Calculated properties

| Compound | Case | Method | Remark | ¹⁷O quadrupole coupling C_Q (eQV_zz/h) [MHz] |
|---|---|---|---|---|
| amorphous Ga$_{2}$O$_{3}$ | O atom (bonded to 3 Ga; 2.63 Å from the defect) at interstitial H (charge -1; as H on metal; nearest metals Ga at 1.5 Å, Ga at 2.5 Å, Ga at 2.8 Å, Ga at 3.0 Å and Ga at 3.2 Å) | HSE06 on r2SCAN geometries | such values missed their lab check; a learned potential made the glass; usually not the lowest form at this charge; includes a lasting rearrangement of the glass | 3.58 |